Calculated properties

Task: estimate the RPBE result for diffusion of the Cu vacancy along the (211) twin boundary in θ-CuAl2 (remark: not checked against measurements).
Answer: E<sub>segr</sub> vs the same defect in bulk CuAl<sub>2</sub> (<0 = bound) -0.30 eV